compound, symmetry, theory, elastic constant C44 [GPa], Poisson's ratio (Hill average), longitudinal speed of sound in a polycrystal [km/s], transverse speed of sound in a polycrystal [km/s], elastic Debye temperature [K]
Cd₄HgS₄Se, "R3m, #160", PET-OMat-S (machine-learned potential), 14.54, 0.348, 3.715, 1.794, 200.0
CaSnSe₂, "P4/mmm, #123", PBEsol, 16.18, 0.271, 4.298, 2.410, 269.9